DFT results

| Crystal | Symmetry | Method | Formation enthalpy [eV/atom] |
|---|---|---|---|
| SrInB2O6 | R-3 | MACE-MPA-0 (machine-learned potential) | -2.38 |
| hexagonal AgAlY | P6_3/mmc | DFT (PBEsol) | -0.43 |